Simulation summary

Task: estimate the ωB97X-D3(BJ) result for gaseous MoCp(CO)2⁻ (singlet, anion of: dicarbonyl(cyclopentadienyl)molybdenum).
Answer: Hirshfeld charge on the Mo atom 0.26 e, Hirshfeld charge on the cyclopentadienyl ligand -0.43 e and Hirshfeld charge on each carbonyl ligand -0.41 e

Task: estimate the RPBE on r2SCAN geometries result for the coherent twin boundary on (112) in V in Im-3m (after sliding sideways from the ideal structure, under 2% compressive biaxial strain in the plane) (remark: not checked against measurements).
Answer: fault energy 235 mJ/m²